Ba2HoInSe5 (space group Cmc21) by r²SCAN+rVV10 (remark: 4f levels left out) → calculated E_g 1.60 eV
yttrium silver telluride (YAgTe₂) (space group P4̄2₁m, No. 113) by HSE06 + SOC → S (undoped, τ ∝ 1/DOS, 900 K) 412 μV/K
barium samarium zinc oxide (BaSm₂ZnO₅) (space group Pnma, No. 62) by DFT-r2SCAN → average on-site IFC (Ba) 82 N/m, average on-site IFC (Sm) 246 N/m, average on-site IFC (Zn) 166 N/m, average on-site IFC (O) 138 N/m
BaAl₂(P₂O₇)₂ (space group P1̄, No. 2), n-type carriers by HSE06 + SOC → 300 K Seebeck coefficient when doped to 1e+18 carriers per cubic centimeter -434 μV/K, 300 K Seebeck coefficient when doped to 1e+19 carriers per cubic centimeter -241 μV/K, 300 K Seebeck coefficient when doped to 1e+20 carriers per cubic centimeter -84 μV/K, 300 K Seebeck coefficient when doped to 1e+21 carriers per cubic centimeter -14 μV/K